Calculated properties

Within DFT (r2SCAN), Sn6SiO8 (No. 216) (strained +3.38% in shear between [110] and [001]) is found to have an energy relative to the unstrained cell of -5.117 meV/atom and a shear stress of 0.691 GPa.

Within MS0, AlGa2P2As (No. 156) ((0001)-plane biaxial strain: +3.6%, cell clamped out of plane) is found to have an energy relative to the unstrained cell of 28.35 meV/atom and a mean in-plane stress, positive in tension of 6.056 GPa.

Within vdW-DF2, SrBaAsI (No. 160) ((11-20) biaxial strain, ε = +1.6%) is found to have an energy relative to the unstrained cell of 3.030 meV/atom and a mean in-plane stress, positive in tension of 0.739 GPa.

Within DFT (r2SCAN), SiSn (No. 44) (-1.5% strain applied along the [001] axis) is found to have an energy relative to the unstrained cell of 1.503 meV/atom and a uniaxial stress, positive in tension of -1.115 GPa.

Within HSE12s+SOC, MoNbW8 (No. 2) ((001) biaxial strain, ε = -1.5%) is found to have an energy relative to the unstrained cell of 13.03 meV/atom and a mean in-plane stress, positive in tension of -8.855 GPa.

Ag3AsSe4 (No. 215) ((111) biaxial strain, ε = -1.6%) was studied in hybrid DFT (HSE06), where its energy relative to the unstrained cell equals 2.766 meV/atom and its mean in-plane stress, positive in tension equals -1.053 GPa.

Within DFT (r2SCAN), Zn4BeSeTe4 (No. 44) ((100)-plane biaxial strain: +1.5%, cell clamped out of plane) is found to have an energy relative to the unstrained cell of 4.648 meV/atom and a mean in-plane stress, positive in tension of 1.836 GPa.

zinc metasilicate ilmenite (-2.25% strain applied along the [1-100] axis) was studied in DFT (PBEsol), where its energy relative to the unstrained cell equals 4.814 meV/atom and its uniaxial stress, positive in tension equals -7.469 GPa.

Within PET-OMat-S (machine-learned potential), RuB2-type osmium diboride ((001) biaxial strain, ε = -2%) is found to have an energy relative to the unstrained cell of 15.26 meV/atom and a mean in-plane stress, positive in tension of -13.80 GPa.

Within DFT-LDA, ZnMgSe2 (No. 115) ((001) biaxial strain, ε = +2.25%) is found to have an energy relative to the unstrained cell of 4.276 meV/atom and a mean in-plane stress, positive in tension of 1.309 GPa.

AlGaIn3N5 (No. 160) ((10-10) biaxial strain, ε = +1.5%) was studied in PET-OMat-S (machine-learned potential), where its energy relative to the unstrained cell equals 5.175 meV/atom and its mean in-plane stress, positive in tension equals 3.902 GPa.

Within PET-OMat-S (machine-learned potential), Fe2CrCSn (No. 123) (-3% strain applied along the [001] axis) is found to have an energy relative to the unstrained cell of 11.67 meV/atom and a uniaxial stress, positive in tension of -11.10 GPa.

Within DFT (PBEsol), AlInP2 (No. 156) (-0.75% strain applied along the [0001] axis) is found to have an energy relative to the unstrained cell of 0.546 meV/atom and a uniaxial stress, positive in tension of -1.012 GPa.

Within rVV10, In4Se5S (Cm) (+1.2% uniaxial strain along [010]) is found to have an energy relative to the unstrained cell of 0.858 meV/atom and a uniaxial stress, positive in tension of 0.845 GPa.

Within PET-OMat-S (machine-learned potential), Ga3PSb2 (No. 156) (strained +3% in shear between [0001] and [11-20]) is found to have an energy relative to the unstrained cell of 1.929 meV/atom and a shear stress of 0.787 GPa.

Within r2SCAN+D3(BJ), As4S3O (No. 1) ((001) biaxial strain, ε = +3%) is found to have an energy relative to the unstrained cell of 9.810 meV/atom and a mean in-plane stress, positive in tension of 2.255 GPa.